[MACE-MPA-0 (machine-learned potential)] H2TiTeO6 (space group R-3): volume = 8.9 Å³ per atom
[DFT (PBEsol)] InCo2Sb (space group P2_1), -1.5% strain applied along the [001] axis (remark: doubtful: the average over energy may be far from the value at the Fermi level itself, and can even change the other way): density of states within about 0.2 eV of the Fermi level = 0.606 states/eV per atom